{"formula": "KNa2S3", "sg": "Amm2", "case": "ε_[100] = +0.75%, uniaxial", "xc": "DFT (PBE)", "d_max from S to its first coordination shell [Å]": 2.152, "average transverse strain [%]": -0.162}
{"formula": "Al4PAs2Sb", "sg": "Pmm2", "case": "ε_[100] = +2.4%, uniaxial", "xc": "DFT (PBE)", "energy difference ΔE with respect to the unstrained lattice [meV per atom]": 4.174, "uniaxial tensile stress (negative in compression) [GPa]": 2.283}
{"formula": "MoHfO5", "sg": "Pm", "case": "uniaxially strained by -4.5% along [100], zero transverse strain", "xc": "DFT (PBE)", "mean distance to the closest neighbouring atom [Å]": 1.888, "shortest Mo–neighbor distance in the first coordination shell [Å]": 1.758, "d_max from Mo to its first coordination shell [Å]": 2.031}
{"formula": "CSi7", "sg": "Amm2", "xc": "DFT (PBEsol)", "remark": "without LO-TO splitting", "top zone-centre optical mode [cm^-1]": 626}